Calculated properties

crystal & space group & case & theory & remark & net spin moment [μ_B/atom] \\
\hline
ZrCo$_5$NiGe$_6$ & #35 & +2% biaxial strain in the (010) plane, other dimensions held & PBEsol & - & 0.0 \\
Mn3FePt4 & P4/mmm & - & PBEsol & not the ground state & 2.0 \\
Fe$_4$RhPd$_3$ & #123 & - & PBEsol & - & 1.6 \\
MnFeCo$_3$Ni$_3$ & #99 & - & LDA & - & 1.2 \\